Simulation summary

W(110) bearing 8.0 terrace F per nm², etch step *WO2F + *F → WO2F2(g) (the W is an adatom, and takes F from the terrace), surface unit cell of 1.13 nm²
functional: RPBE//r²SCAN+rVV10
remark: not checked against measurements; the saddle may be that of another motion
reaction barrier with respect to the path's starting point: 0.16 eV
reverse barrier from the adsorbed products: -0.04 eV
effective barrier including desorption, defined as the largest rise from any state to a later state: 1.75 eV

Si(111), with one CH3 on each top Si atom, etch step (*Si)3Si(CH3) + H2O(g) → (*Si)3Si(OH) + CH4(g) (H2O replacing CH3), surface unit cell of 1.15 nm²
functional: r²SCAN+rVV10
remark: this method missed its lab check on barriers
ΔE‡ relative to the adsorbed state: 2.71 eV
E_TS − E_separated reactants: 2.59 eV
reverse barrier from the adsorbed products: 3.66 eV
effective barrier including desorption, defined as the largest rise from any state to a later state: 2.71 eV

vitreous AlN, reaction Al-N + NH3 → Al-NH2 + H-N of one molecule with one Al-N bond, at one 1.86 Å bond picked for a low product, with the attacked Al bonded to 4 N, and the leaving N to 4 Al at angles of 94°, 101° and 139° to the bond
functional: rev-vdW-DF2 on r²SCAN+rVV10 geometries
remark: barely checked against measurements; a learned potential made the glass; other bonds change too; probably about 0.2 eV too low, to judge by coupled cluster on molecules; the search is unsure in glasses with a metal; next to no barrier is left with zero-point energy; the attacked bond doesn't fully break
barrier height from the molecule's lowest-energy configuration adjacent to the bond: 0.11 eV

2×2-reconstructed InN(0001) surface with N adatoms and H coverage, reaction Mg(C5H5)2(g) + H* → MgC5H5* + C5H6(g) (exchange with a surface group; the molecule's C atom bonds to the surface group's H atom, and the rest of the molecule stays on the surface) at a surface N adatom, surface cell area 1.30 nm²
functional: RPBE//r²SCAN+rVV10
remark: not checked against measurements; a barrierless path may exist; a higher saddle may lie on the way; the saddle covers only a later part of the step
transition-state energy relative to the adsorbed state: 1.37 eV
E_TS − E(separated reactants): 1.75 eV
reverse barrier from the adsorbed products: 0.52 eV
energetic span of the reaction path, desorption included (largest rise from any state to a later one): 1.75 eV

a-Al₂O₃ with a surface OH coverage of 7.2 per nm², reaction AcOH → OAc* + H* (by O-H scission; AcOH = acetic acid), 1.11 nm² surface unit cell
functional: HSE06-D3(BJ)//r²SCAN+rVV10
remark: r2SCAN+rVV10 missed its lab check on barriers; includes a surface proton's move; one patch of a glass that a learned potential made; the slab has a lower form
ΔE‡ (from the adsorbed state): 0.39 eV

β-Si3N4(0001) with 6.0 OH and 6.0 NH per nm², reaction Mo(C6H6)2 → Mo(C6H6)* + C6H6, 1.50 nm² cell
functional: r²SCAN+rVV10
remark: this method missed its lab check on barriers; a lower path may exist; from a constrained structure, not a true saddle; the slab has a lower form
ΔE‡ (from the adsorbed state): 2.92 eV

a-HfO₂ with a surface OH coverage of 6.7 per nm², reaction C6H11O* + H2O → C6H12O + OH* at a full inhibitor layer of 3-hexyne (bound by hexyne + H* → C6H11*; 2.5 per nm²), 1.19 nm² surface unit cell
functional: rev-vdW-DF2//r²SCAN+rVV10
remark: r2SCAN+rVV10 missed its lab check on layers' densities and losses; one patch of a glass that a learned potential made
ΔE‡ (from the adsorbed state): 0.81 eV
energy of the transition state with respect to the separated reactants: -0.09 eV
reaction energy with the products still adsorbed, referenced to the separated reactants: -0.15 eV
reaction energy between isolated reactants and isolated products: 0.41 eV
energy required to desorb the gaseous product: 0.56 eV

hydroxylated monoclinic ZrO2(-111), with 4.5 bridging OH per nm², reaction O-H* + Ru(chd)(CO)3 → O-Ru(CO)3(chd·H)* (Ru(chd)(CO)3 = tricarbonyl(1,3-cyclohexadiene)ruthenium), 1.33 nm² cell
functional: r²SCAN+rVV10
remark: this method missed its lab check on barriers; a lower path may exist
ΔE‡ (from the adsorbed state): 2.14 eV
energy of the transition state with respect to the separated reactants: 1.25 eV

bare Cu(100), reaction SiMe3(NMe2) → SiMe3* + NMe2* (SiMe3(NMe2) = (dimethylamino)trimethylsilane), 1.01 nm² cell
functional: r²SCAN+rVV10
remark: this method missed its lab check on barriers; a lower path may exist
ΔE‡ (from the adsorbed state): 1.70 eV
energy of the transition state with respect to the separated reactants: 0.62 eV

clean Rh(111), reaction Me* + H* → CH4 (ligand's removal by adsorbed hydrogen; following CH4 → Me* + H*), surface cell area 0.99 nm²
functional: RPBE//r²SCAN+rVV10
remark: not checked against measurements; its electronic state is in doubt; r2SCAN+rVV10's magnetism here may be an artefact; the reference surface isn't in its lowest form
ΔE‡: 0.38 eV
reverse barrier from the adsorbed products: 0.86 eV

a-InGaZnO₄ at a surface coverage of 6.9 OH/nm², reaction O-H* + SiHCl3 → O-SiHCl2* + HCl (first ligand exchange), 1.16 nm² surface cell
functional: r²SCAN+rVV10
remark: this method missed its lab check on barriers; a higher saddle may lie on the way; one patch of a glass that a learned potential made; other bonds change too
transition-state energy above the adsorbed reactants: 0.57 eV
overall barrier for reaction and desorption, taken as the largest uphill energy difference from any earlier to any later state: 0.66 eV

Si0.5Ge0.5(100)-(2×1), with one Cl on each dimer atom, etch step (*Ge)2GeCl2 → the surface without it + GeCl2(g) (GeCl2 leaving; once the site has reacted with 1 Cl2), at a site where one Ge atom starts bonded to Cl at 2.14, Cl at 2.25, Ge at 2.43, Ge at 2.53 Å, 1.22 nm² cell
functional: r²SCAN+rVV10
remark: this method missed its lab check on barriers; a lower path may exist; includes the strain of a crowded layer; one random arrangement of the alloy
reaction barrier with respect to the path's starting point: 0.86 eV
E_a,rev (from an intermediate): 0.77 eV
effective barrier including desorption, defined as the largest rise from any state to a later state: 0.89 eV